Calculated properties

With r2SCAN, we obtain for trigonal Bi2Ni2LaMg in P-3m1 a volume per atom of 22 Å3/atom.
With r2SCAN, we obtain for monoclinic NiV4 in C2/m (remark: without LO-TO splitting) a highest Γ-point phonon frequency of 305 cm-1.